DFT results

molybdenum (space group Im-3m, No. 229), isolated [100] wire in vacuum, 0.62 nm in diameter,, 6 atoms per unit cell by PBEsol on rescaled r2SCAN geometries (remark: this method missed its lab check on elements' work functions) => work function Φ 3.72 eV
H-covered Si(001)-2×1, strained by −3.0% in its plane, reaction SiH4(g) + H* → SiH3* + H2(g) (exchange with a surface group; the molecule's Si atom gives one of its own H atoms to the leaving group, and takes the surface's) at a surface Si atom, 2.22 nm² cell by transition-state theory on RPBE//r2SCAN+rVV10 (remark: not checked against measurements) => common logarithm of the barrier-crossing frequency per free site, in s⁻¹, from the gas at 1 Torr and 400 °C -12.3, common logarithm of the barrier-crossing frequency per free site, in s⁻¹, from the gas at 1 Torr and 600 °C -8.1, common logarithm of the barrier-crossing frequency per free site, in s⁻¹, from the gas at 1 Torr and 800 °C -5.4, common logarithm of the barrier-crossing frequency per free site, in s⁻¹, from the gas at 1 Torr and 1000 °C -3.5